Calculated properties

When Li2CuBr2Cl in P-3m1, trigonal is calculated with r2SCAN+rVV10, the volumetric mass density is 3.46 g/cc and the crystal binding energy relative to isolated atoms is 3.29 eV atom⁻¹.
When NaLaNb4O12 in Pm is calculated with r2SCAN, the volumetric mass density is 4.97 g/cc, the energy relative to competing phases is 24 meV/atom and the crystal binding energy relative to isolated atoms is 6.62 eV atom⁻¹.
When Hg3As2O2F8 in P-1, triclinic is calculated with r2SCAN+rVV10, the volumetric mass density is 7.10 g/cc, the energy relative to competing phases is 17 meV/atom and the crystal binding energy relative to isolated atoms is 3.17 eV atom⁻¹.
We ran r2SCAN+rVV10 on In4Sn in P-421c and found that its volumetric mass density is 7.13 g/cc, its crystal binding energy relative to isolated atoms is 2.76 eV atom⁻¹ and its DOS at the Fermi level is 0.478 per eV per atom.
We ran r2SCAN on TcGe in Pm-3m, cubic and found that its volumetric mass density is 10.10 g/cc, its energy relative to competing phases is 156 meV/atom, its crystal binding energy relative to isolated atoms is 5.08 eV atom⁻¹ and its DOS at the Fermi level is 0.76 per eV per atom.
We ran r2SCAN on TlC2O2 in C2/m and found that its volumetric mass density is 5.49 g/cc and its crystal binding energy relative to isolated atoms is 5.24 eV atom⁻¹.
When BeAs2 in I4_1/amd, tetragonal is calculated with r2SCAN, the volumetric mass density is 4.67 g/cc, the energy relative to competing phases is 20 meV/atom, the crystal binding energy relative to isolated atoms is 3.40 eV atom⁻¹ and the DOS at the Fermi level is 0.01 per eV per atom.
We ran r2SCAN on LiCaIrH6 in P3m1, trigonal and found that its volumetric mass density is 3.59 g/cc, its energy relative to competing phases is 107 meV/atom and its crystal binding energy relative to isolated atoms is 3.30 eV atom⁻¹.
When Pd3InH in Pm-3m is calculated with r2SCAN, the volumetric mass density is 10.92 g/cc, the energy relative to competing phases is -76 meV/atom, the crystal binding energy relative to isolated atoms is 3.88 eV atom⁻¹ and the DOS at the Fermi level is 0.10 per eV per atom.
When Mg2Ir5CuB2 in P4/mbm, tetragonal is calculated with r2SCAN, the volumetric mass density is 14.30 g/cc, the energy relative to competing phases is -21 meV/atom, the crystal binding energy relative to isolated atoms is 5.95 eV atom⁻¹ and the DOS at the Fermi level is 0.38 per eV per atom.
We ran r2SCAN on TlCu2Se2 in I4/mmm, tetragonal and found that its volumetric mass density is 7.64 g/cc, its energy relative to competing phases is -41 meV/atom, its crystal binding energy relative to isolated atoms is 3.30 eV atom⁻¹ and its DOS at the Fermi level is 0.44 per eV per atom.
When NaBaCo2O4 in I-4, tetragonal is calculated with r2SCAN+U, the volumetric mass density is 4.98 g/cc and the energy relative to competing phases is 67 meV/atom.
When NiF4 in I4_1md, tetragonal is calculated with r2SCAN+U, the volumetric mass density is 4.18 g/cc and the energy relative to competing phases is 66 meV/atom.
We ran r2SCAN on Ca2Pt3Ga in R-3m, rhombohedral and found that its volumetric mass density is 11.01 g/cc, its energy relative to competing phases is -21 meV/atom, its crystal binding energy relative to isolated atoms is 5.05 eV atom⁻¹ and its DOS at the Fermi level is 0.377 per eV per atom.
When Mg3Pt in P6_3/mmc, hexagonal is calculated with r2SCAN, the volumetric mass density is 5.87 g/cc and the DOS at the Fermi level is 0.44 per eV per atom.
When LiMg2Zr in Fm-3m, cubic is calculated with r2SCAN, the volumetric mass density is 2.83 g/cc, the energy relative to competing phases is 238 meV/atom, the crystal binding energy relative to isolated atoms is 2.48 eV atom⁻¹ and the DOS at the Fermi level is 0.37 per eV per atom.